Calculations on the (100) surface of LaSnSe [I4/mmm] (8.4 Å film) with r2SCAN+SOC (remark: doubtful: it includes the strain energy of another functional's geometry) yield a surface energy of 0.8 J/m2.
With HSE06, we obtain for a N$_{\mathrm{O}}$ center in tetragonal NiTeO [P4/nmm] (25% N) (remark: doubtful: this method may have relaxed the cell to another structure than the given one) a density of states within about 0.4 eV of the Fermi level of 0.226 states/eV per atom.
With PBEsol, we obtain for the (110) surface of CaYPt2 [P4/mmm] (7.3 Å film) a computed band gap of 0.0 eV.
Calculations on a Mg$_{\mathrm{Si}}$ center in 3C-carborundum (1 in 27) with PBEsol yield a net spin moment of the cell of 2 μB and a largest spin moment on one atom of 0.184 μB.
With r2SCAN, we obtain for Sc substituting for Y in YCu4 [Fmmm] (1 in 6) a density of states within about 0.4 eV of the Fermi level of 0.441 states/eV per atom.
With r2SCAN+D3(BJ)-ATM, we obtain for cubic RuTiSr$_{2}$O$_{6}$ [Fm-3m] a formation energy of -2.8 eV/atom.
Calculations on a neutral Vac$_{\mathrm{Te}}$ center (next to 1 Ca and 5 La) in orthorhombic La$_{3}$CaTe$_{4}$ [Cmmm] (32-atom cell, from the pure elements) with MACE-MPA-0 (machine-learned potential) yield a formation energy of 4.0 eV.
With HSE06, we obtain for a neutral Vac$_{\mathrm{Y}}$ center in monoclinic Hf$_{2}$Y$_{2}$N$_{3}$ [C2/m] (35-atom cell, from the pure elements) (remark: doubtful: it includes the strain energy of another functional's geometry) a formation energy of 3.9 eV.